DFT results

Q: What does PBEsol give for a (0001) slab of InZr3 (about 10 Å thick, with Pb for the outermost In)?
A: The mean nearest-neighbor separation is 3.043 Å, the thickness t measured between outermost atomic centres is 8.369 Å and the nearest-neighbour separation between a substitutional atom and the host film is 3.145 Å.

Task: estimate the r2SCAN result for the monoclinic AlAu8Pd2(1 0 0) surface (space group C2/m) (13.8 Å film).
Answer: mean nearest-neighbor separation 2.741 Å, vertical distance between the film's topmost and bottommost nuclei 12.64 Å and minimum interatomic distance 2.621 Å